First-principles data

tetragonal HfTiRh (space group No. 123) / r²SCAN / C_abs/V of a small sphere in water (400–700 nm) 12 μm²/μm³ / C_abs/V of a small sphere in water (700–1350 nm) 4.6 μm²/μm³
orthorhombic LaRhGa4 (space group No. 63) / r²SCAN / C_abs/V of a small sphere in water (400–700 nm) 16 μm²/μm³ / C_abs/V of a small sphere in water (700–1350 nm) 3.9 μm²/μm³
monoclinic LaMg3Zn (space group No. 11) / r²SCAN / C_abs/V of a small sphere in water (400–700 nm) 17 μm²/μm³ / C_abs/V of a small sphere in water (700–1350 nm) 4.0 μm²/μm³
orthorhombic ScZr2 (space group No. 63) / r²SCAN / C_abs/V of a small sphere in water (400–700 nm) 13 μm²/μm³ / C_abs/V of a small sphere in water (700–1350 nm) 4.3 μm²/μm³
orthorhombic Ba3Au4Sb4 (space group No. 71) / r²SCAN+rVV10 / C_abs/V of a small sphere in water (400–700 nm) 17 μm²/μm³ / C_abs/V of a small sphere in water (700–1350 nm) 9.3 μm²/μm³
tetragonal Ni2FeGe (space group No. 123) / r²SCAN / C_abs/V of a small sphere in water (400–700 nm) 13 μm²/μm³ / C_abs/V of a small sphere in water (700–1350 nm) 3.0 μm²/μm³
YCu8Ga4 (space group I4/mmm) / r²SCAN / C_abs/V of a small sphere in water (400–700 nm) 19 μm²/μm³ / C_abs/V of a small sphere in water (700–1350 nm) 3.7 μm²/μm³
cubic NiCuAl2 (space group No. 225) / r²SCAN / C_abs/V of a small sphere in water (400–700 nm) 12 μm²/μm³ / C_abs/V of a small sphere in water (700–1350 nm) 8.4 μm²/μm³
cubic CrIrBe4 (space group No. 216) / r²SCAN / C_abs/V of a small sphere in water (400–700 nm) 9.0 μm²/μm³ / C_abs/V of a small sphere in water (700–1350 nm) 5.1 μm²/μm³
tetragonal BaZn2SnGe (space group No. 107) / r²SCAN / C_abs/V of a small sphere in water (400–700 nm) 12 μm²/μm³ / C_abs/V of a small sphere in water (700–1350 nm) 4.6 μm²/μm³
Sr2Ir4SbAs3 (space group P-4m2) / r²SCAN / C_abs/V of a small sphere in water (400–700 nm) 22 μm²/μm³ / C_abs/V of a small sphere in water (700–1350 nm) 6.0 μm²/μm³
hexagonal Sc3In / r²SCAN / C_abs/V of a small sphere in water (400–700 nm) 20 μm²/μm³ / C_abs/V of a small sphere in water (700–1350 nm) 5.2 μm²/μm³
tetragonal PtCu2Zn4 (space group No. 139) / r²SCAN / C_abs/V of a small sphere in water (400–700 nm) 21 μm²/μm³ / C_abs/V of a small sphere in water (700–1350 nm) 4.3 μm²/μm³
CaCu4Si2 (space group I4/mcm) / r²SCAN / C_abs/V of a small sphere in water (400–700 nm) 15 μm²/μm³ / C_abs/V of a small sphere in water (700–1350 nm) 9.3 μm²/μm³
tetragonal Ba2Sr4As3O2 (space group No. 139) / r²SCAN+rVV10 / C_abs/V of a small sphere in water (400–700 nm) 4.2 μm²/μm³ / C_abs/V of a small sphere in water (700–1350 nm) 6.9 μm²/μm³
trigonal Y3SiS2 (space group No. 164) / r²SCAN / C_abs/V of a small sphere in water (400–700 nm) 21 μm²/μm³ / C_abs/V of a small sphere in water (700–1350 nm) 13 μm²/μm³
tetragonal MnFe4Al3 (space group No. 123) / r²SCAN / C_abs/V of a small sphere in water (400–700 nm) 14 μm²/μm³ / C_abs/V of a small sphere in water (700–1350 nm) 4.6 μm²/μm³
tetragonal La3RuPd2 (space group No. 123) / r²SCAN / C_abs/V of a small sphere in water (400–700 nm) 16 μm²/μm³ / C_abs/V of a small sphere in water (700–1350 nm) 5.5 μm²/μm³
CaMg11Ag (space group C2/m) / r²SCAN / C_abs/V of a small sphere in water (400–700 nm) 9.6 μm²/μm³ / C_abs/V of a small sphere in water (700–1350 nm) 2.4 μm²/μm³
hexagonal CaZr3N4 (space group No. 194) / r²SCAN / C_abs/V of a small sphere in water (400–700 nm) 33 μm²/μm³ / C_abs/V of a small sphere in water (700–1350 nm) 7.4 μm²/μm³
hexagonal MoCrIr6 (space group No. 187) / r²SCAN / C_abs/V of a small sphere in water (400–700 nm) 6.4 μm²/μm³ / C_abs/V of a small sphere in water (700–1350 nm) 3.5 μm²/μm³
cubic SrMg3Pd (space group No. 221) / r²SCAN / C_abs/V of a small sphere in water (400–700 nm) 25 μm²/μm³ / C_abs/V of a small sphere in water (700–1350 nm) 10 μm²/μm³
orthorhombic Y3Cu2Ga3 (space group No. 63) / r²SCAN / C_abs/V of a small sphere in water (400–700 nm) 22 μm²/μm³ / C_abs/V of a small sphere in water (700–1350 nm) 6.0 μm²/μm³
LaPdGa3 (space group I4mm) / r²SCAN / C_abs/V of a small sphere in water (400–700 nm) 17 μm²/μm³ / C_abs/V of a small sphere in water (700–1350 nm) 4.8 μm²/μm³
HfZrGe4 (space group Amm2) / r²SCAN / C_abs/V of a small sphere in water (400–700 nm) 10 μm²/μm³ / C_abs/V of a small sphere in water (700–1350 nm) 3.6 μm²/μm³
Chevrel phase CaMo6Se8 / r²SCAN / C_abs/V of a small sphere in water (400–700 nm) 6.4 μm²/μm³ / C_abs/V of a small sphere in water (700–1350 nm) 2.0 μm²/μm³
tetragonal Sc3Ru2Ge (space group No. 123) / r²SCAN / C_abs/V of a small sphere in water (400–700 nm) 14 μm²/μm³ / C_abs/V of a small sphere in water (700–1350 nm) 4.2 μm²/μm³
ZrPd2Au2 (space group C2/m) / r²SCAN / C_abs/V of a small sphere in water (400–700 nm) 11 μm²/μm³ / C_abs/V of a small sphere in water (700–1350 nm) 5.8 μm²/μm³
tetragonal Zn2GaSn (space group No. 122) / r²SCAN / C_abs/V of a small sphere in water (400–700 nm) 9.4 μm²/μm³ / C_abs/V of a small sphere in water (700–1350 nm) 2.6 μm²/μm³
hexagonal Hf3N (space group No. 182) / r²SCAN / C_abs/V of a small sphere in water (400–700 nm) 15 μm²/μm³ / C_abs/V of a small sphere in water (700–1350 nm) 5.3 μm²/μm³
Fe2NiAuN (space group P4/mmm) / r²SCAN / C_abs/V of a small sphere in water (400–700 nm) 14 μm²/μm³ / C_abs/V of a small sphere in water (700–1350 nm) 5.3 μm²/μm³
monoclinic SrCaPd (space group No. 14) / r²SCAN / C_abs/V of a small sphere in water (400–700 nm) 40 μm²/μm³ / C_abs/V of a small sphere in water (700–1350 nm) 7.2 μm²/μm³